Simulation summary

Task: estimate the SevenNet-l3i5 (machine-learned potential) result for Cs4Zn2SnSi (Amm2) (remark: doubtful: it relaxed to a cell whose proportions differ from the given one's by over 8%).
Answer: ω_max(Γ) of the simulation cell 308.0 cm-1 and ΔE_mix vs. Cmcm Cs2ZnSi and Cmcm Cs2ZnSn 5.046 meV/atom

Q: What does GFN1-xTB (tight binding) give for RePd8 (I4/mmm)?
A: The elastic stiffness c44 is 39.89 GPa, the Poisson's ratio νH in the Hill approximation is 0.395, the longitudinal acoustic velocity (polycrystalline average) is 3.928 km/s, the transverse elastic wave velocity in the polycrystal is 1.637 km/s and the Debye temperature (elastic) is 219.2 K.

Q: What does r²SCAN give for Sr2CuZnO4 (P4/mmm) ((001) biaxial strain, ε = +2%)?
A: The lowest optical phonon frequency at Γ (imaginary shown as negative) is 25.37 cm-1.

Task: estimate the GW (G0W0@HSE06) result for GaAl5P6 (P-4m2) (pressure: 3 GPa).
Answer: calculated Eg (direct) 2.423 eV

When unstrained CdO (Fm-3m) is measured, the smallest direct gap is 2.3 eV (approximate).
Q: What does r²SCAN+D3(BJ) give for CdO (Fm-3m) (uniaxial [001] strain of -2.4%, laterally clamped) (remark: doubtful: the gap is so narrow that the bands may be crossed or inverted)?
A: The calculated Eg (direct) is 1.673 eV.

Q: What does TASK give for CuAl2AsS2 (I-4m2) (remark: doubtful)?
A: The me* is 0.44 m_e.

Q: What does TASK give for Al2TeS (C2/m)?
A: The calculated energy gap is 1.95 eV.

Q: What does GGA-PBEsol give for VP4 (C2/c) (remark: without LO-TO splitting)?
A: The highest-frequency Γ mode without LO–TO splitting is 502 cm-1.